Simulation summary

| crystal | space group | case | method | remark | result |
|---|---|---|---|---|---|
| MgZn7Se8 | F-43m | Pt on Zn's site, an ordered alloy, on the 4b site with 4 Se neighbours at a mean 2.47 Å | DFT (r2SCAN) | - | net atomic charge of Pt from Bader analysis, defect charge state 0 0.10 e; net atomic charge of Pt from Bader analysis, defect charge state -1 -0.07 e; net atomic charge of Pt from Bader analysis, defect charge state -2 -0.35 e |
| ordered Ga0.875Al0.125As | F-43m, #216 | point defect Pt(Al), ordered alloy | DFT (r2SCAN) | this charge state isn't settled | net atomic charge of Pt from Bader analysis, defect charge state +1 -0.36 e |